Compound  Space group  Case  Method  Elastic strain energy [meV/atom]  Average in-plane stress (σ$_{xx}$ + σ$_{yy}$)/2 (tensile > 0) [GPa]
Zn2SeTe  P3m1  +1% biaxial strain in the (0001) plane  PBEsol  1.427  1.118